Simulation summary

* GaAl2Sb3 (Immm): DFT-PBEsol softest optical mode frequency at q = 0 (negative if unstable) 41.57 cm^-1
* ScSnSbTe₄ (#160), ε_[0001] = +1%, uniaxial: rVV10 softest optical mode frequency at q = 0 (negative if unstable) 30.42 cm^-1
* TaNbW₂Mo₈ (#2), -1.2% biaxial strain parallel to (100): MACE-MPA-0 (machine-learned potential) softest optical mode frequency at q = 0 (negative if unstable) 128.6 cm^-1
* W₄VC₅ (#187): DFT-PBEsol softest optical mode frequency at q = 0 (negative if unstable) 90.03 cm^-1, ab-plane electron-phonon resistivity at room temperature 20.21 μΩ·cm, 300 K lattice-scattering resistivity along c 75.21 μΩ·cm, electron-phonon coupling constant λ 0.299, mean free path le of conduction electrons at room temperature 9.484 nm
* AgIn3Sb2Te2 (P-4m2): optB88-vdW softest optical mode frequency at q = 0 (negative if unstable) 24.70 cm^-1
* Cu2SnS3 (Imm2), -2% biaxial strain in the (001) plane: MACE-MPA-0 (machine-learned potential) softest optical mode frequency at q = 0 (negative if unstable) 66.28 cm^-1
* SrAg₅ (#191), +1.5% biaxial strain parallel to (112̄0): DFT (r2SCAN) softest optical mode frequency at q = 0 (negative if unstable) 45.61 cm^-1
* Ag₂CuIn (#139), constrained to the Pd₂CuIn lattice: DFT-PBEsol softest optical mode frequency at q = 0 (negative if unstable) 128.4 cm^-1
* Ba2Sr3Pd (Immm), -2.4% biaxial strain in the (001) plane, other dimensions held: DFT-PBEsol softest optical mode frequency at q = 0 (negative if unstable) 29.13 cm^-1
* CsKWO₂F₄ (#8): DFT (r2SCAN) softest optical mode frequency at q = 0 (negative if unstable) 54.44 cm^-1, one-third of the trace of the high-frequency dielectric tensor 2.444, n_avg (long-wavelength limit, mean over directions) 1.563
* AgNCO (#63): r2SCAN+D3(BJ) softest optical mode frequency at q = 0 (negative if unstable) 21.67 cm^-1
* Al₂S₂Se (#44): DFT-PBEsol softest optical mode frequency at q = 0 (negative if unstable) 51.12 cm^-1
* Cu₃AsSe₃S (#160), P = 2 GPa: DFT-PBEsol softest optical mode frequency at q = 0 (negative if unstable) 54.58 cm^-1
* AlNb₄ (#12): PET-OMat-S (machine-learned potential) softest optical mode frequency at q = 0 (negative if unstable) 96.50 cm^-1
* cubic TiAl₃, +1% biaxial strain parallel to (001): DFT-PBEsol softest optical mode frequency at q = 0 (negative if unstable) 251.7 cm^-1
* ZrAlZn (I4mm): DFT-PBEsol softest optical mode frequency at q = 0 (negative if unstable) 146.4 cm^-1